Within DFT-r2SCAN, zinc-blende CuCl (F$\bar{4}$3m, No. 216) is found to have an atomisation energy per atom of 3.13 eV atom⁻¹. As measured, CuCl (F-43m) has a cohesive energy of 3.09 eV per atom (heats of formation).